First-principles data

crystal, system, functional, remark, shortest center-to-ligand Hf-N distance [angstrom], max. central atom-ligand distance d(Hf-N) [angstrom], smallest angle between two Hf–N bonds at the same Hf atom [degrees], largest angle subtended at Hf by two N atoms [degrees]
gaseous Hf(NMe2)3(NSi2H6)⁻, "doublet, anion of: tris(dimethylamido)(disilylamido)hafnium", ωB97X-D3(BJ), the ion is at best metastable, 2.104, 2.164, 94, 148